Computed values

DFT (r2SCAN) predicts that GaNiMg2 in P63/mmc (no spin) has a calculated band gap of 0.00 eV. hybrid DFT (HSE06) predicts that Pt2CuCaO6 in Cmmm has a calculated band gap of 2.02 eV. hybrid DFT (HSE06) predicts that silica in P6/mcc has a calculated band gap of 7.31 eV. In experiments on SiO2 (quartz, P3121), the band gap is 9.0 eV (approximate). DFT (r2SCAN) predicts that AlLu3O6 in Ia-3 has a calculated band gap of 2.62 eV. hybrid DFT (HSE06) gives MgGa3GeN5 in C2221 a calculated band gap of 3.29 eV. r²SCAN+U predicts that Mg2Mo3O8 in P63mc has a calculated band gap of 2.50 eV. hybrid DFT (HSE06) gives RbSr10SnSb9 in Cc a calculated band gap of 0.96 eV. DFT (r2SCAN) gives WRe in P42/mmc a calculated band gap of 0.00 eV. DFT (r2SCAN) gives La2Pd11Ga3Th4O10 in Cmce a calculated band gap of 0.00 eV. hybrid DFT (HSE06) gives PdLu2BaO5 in Pnma a calculated band gap of 3.40 eV. DFT (r2SCAN) predicts that Sc4AsS3 in I4/mmm has a calculated band gap of 0.00 eV. DD-r²SCANH with spin-orbit coupling predicts that ZnGa2GeP4 in I-4 has a calculated band gap of 1.68 eV.